Q: What does r²SCAN give for bcc Mo Σ3 (112)[1-10] symmetric tilt grain boundary containing Ca solute (one segregated atom for every 0.73 nm² of boundary) (remark: not checked against measurements)?
A: The free-surface segregation energy, ΔE_seg^FS, relative to substitutional solute in bulk Mo, for the lowest-energy site on either fracture surface (negative = segregation favored) is -4.17 eV.

Task: estimate the r2SCAN+rVV10 result for one N atom on free-standing monolayer h-BN with a six-atom hole (one ring) whose 6 rim atoms each carry one H (remark: r2SCAN+rVV10 missed the one such barrier measured; changing places with one of the sheet's atoms may be far easier).
Answer: energy of the penetration transition state with respect to the isolated atom 0.56 eV, saddle-point energy for passage through the sheet, referenced to ½ N2 5.34 eV and relative energy of the penetration transition state, pristine-sheet adatom reference 0.74 eV

Q: What does HSE06 + transition-state theory with a kT/h prefactor give for an O vacancy near the interface of SiO2 on relaxed Si0.25Ge0.75(001) (0.1 Å into the Si0.25Ge0.75 from interface 1, total charge 0, reaction: Si-Si + H2 → Si-H + H-Si) (remark: one path at one site in one model; may include a change elsewhere in the stack; not checked against measurements)?
A: The common logarithm of the zero-point-corrected back-reaction rate in s⁻¹ at 125 °C is -12.5 and the common logarithm of the zero-point-corrected back-reaction rate in s⁻¹ at 400 °C is -1.9.

Task: estimate the harmonic transition-state theory on optB88-vdW//rev-vdW-DF2 result for the transfer of an hfac ligand from adsorbed AlH(hfac) to the Cu(111) surface to leave adsorbed AlH (hfac: hexafluoroacetylacetonate) (remark: the same calculation in rev-vdW-DF2 missed its lab check on barriers; a much lower path may exist).
Answer: log10 of the rate constant of the forward reaction in s⁻¹ at 200 °C -13.3, log10 of the rate constant of the forward reaction in s⁻¹ at 300 °C -8.7, log10 of the rate constant of the forward reaction in s⁻¹ at 400 °C -5.5 and log10 of the backward rate constant in site⁻¹ s⁻¹ at 300 °C and unit coverages 5.7

Q: What does PBEsol give for Cu substituting for Ni at the coincidence interface of NiAl(110) with N-terminated wurtzite AlN(000-1) (areal solute density 1/0.93 nm⁻², commensurate 8:11 surface cells, θ = 12.4°, ε(AlN) = 3.7%, -2.7%) (remark: the same calculation in r2SCAN missed its lab check; an idealized interface, with no sites tried inside the AlN; the conductor would break within itself first)?
A: The effect of solute on work of separation, per solute atom, Rice-Wang (positive = cohesion-enhancing, negative = embrittling), NiAl-side fracture surface carrying the solute is -0.10 eV.

Q: What does r²SCAN give for an P atom inserted into amorphous Ta4N5 (relaxed from the largest voids, site-averaged) (remark: this method missed its lab check; a learned potential made the glass; some hops don't start from their lowest state; some hops end in hardly any well; an estimate, as the glass settled further at some sites; single hops understate the barrier to diffusion)?
A: The solution energy at the saddle point of the lowest-barrier hop, relative to bulk P is 1.98 eV.

Task: estimate the r²SCAN result for an added C atom (bonded to 5 Mo at 1.96 to 2.50 Å; 0.3 Å outside the electrode's outer plane) at interstitial C (0.3 Å outside the electrode's outer plane) in a stack of amorphous SiO2 sandwiched between Mo(110) electrodes with 1.8 additional O atoms/nm² (remark: one small model of the interface; the stack has a lower, rebuilt form).
Answer: ground-state net Bader charge on the carbon atom -1.43 e

Task: estimate the r2SCAN with HSE06 band edges result for the point defect Sr_Al in Al3GaP4 (P-43m) (ordered compound, μi set to the pure elements) (remark: not converged with the cell's size; not checked against measurements).
Answer: defect formation energy at mid-gap 2.00 eV and most stable charge state with the Fermi level at midgap -1 e

Q: What does r2SCAN+rVV10 give for the reaction GeH3SiH3(g) → GeH3* + SiH3* (dissociative adsorption; GeH3 goes to the Si adatom and SiH3 to the Si rest atom) at an adatom and the nearest rest atom (bare Si and bare Si) on clean Si(111)-(2×2) adatom reconstruction (1.54 nm² supercell)?
A: The d(Ge–Si) at the TS (bond formed) is 2.98 Å, the d(Si–Si) at the TS (bond formed) is 2.82 Å, the TS bond length of the Ge–Si bond that is cleaved is 2.52 Å and the lower bound on the TS imaginary frequency is 163 1/cm.

Q: What does HSE06 on r2SCAN geometries give for an O atom (bonded to 2 In and 2 Zn; 2.71 Å from the defect) at an O vacancy holding one H (charge -1; as H on metal; the missing O was bonded to 5 Zn; nearest metals Zn at 1.8 Å, Zn at 1.9 Å, Zn at 2.1 Å, Zn at 2.2 Å and Zn at 2.3 Å) in a-InZnO (In:Zn = 1:2) (remark: such values missed their lab check; a learned potential made the glass; it may ionize in a larger cell; metals trap two of the electrons, and in HSE06 such forms are almost never as stable as charge +1)?
A: The ¹⁷O quadrupole coupling constant (C_Q) is 3.58 MHz.

Q: What does PBEsol give for W diffusion along the Σ13 (31-40)[0001] symmetric tilt grain boundary in hcp Ru (remark: the same calculation in r2SCAN missed its lab check)?
A: The W_Ru–V_Ru pair migration barrier along [0001] is 1.70 eV, the W_Ru–V_Ru pair migration barrier along [5-720] is 1.73 eV and the migration energy of the W interstitial or interstitialcy along [0001] is 0.91 eV.

Q: What does PBEsol ΔSCF on r2SCAN+rVV10 geometries give for an F atom (bonded to Ga of the surface; F-surface Ga 1.76 Å) of reacted NF3 (split into FN (on As and Ga) and 2 × F (on Ga)) on bare GaAs(110) (coverage 0.74 per nm²) (remark: its lab check passed, but had no case like this; other products may be lower)?
A: The EB(F 1s) (adsorbate-free surface E_vac = 0, calibrated to one experimental line) is 688.49 eV.